| Formula | Symmetry | Functional | Remark | ΔH<sub>f</sub> [eV per atom] |
|---|---|---|---|---|
| Zr<sub>2</sub>Nb<sub>2</sub>Cr<sub>6</sub>CoNi | P2/m | PBEsol | - | -0.07 |
| La<sub>2</sub>BiO<sub>2</sub> | I4/mmm | HSE06 | doubtful: it includes the strain energy of another functional's geometry | -2.85 |
| LaNiSb2 | P4/nmm | MACE-MPA-0 (machine-learned potential) | - | -0.78 |
| Ca<sub>2</sub>PdAu<sub>3</sub>In<sub>2</sub> | P3m1 | optB88-vdW | doubtful: it includes the strain energy of another functional's geometry | -0.68 |